| Crystal | Space group | Functional | Remark | Highest zone-center phonon [cm-1] |
|---|---|---|---|---|
| Pb2SnSTe2 | P3m1 | DFT (PBEsol) | without LO-TO splitting | 176 |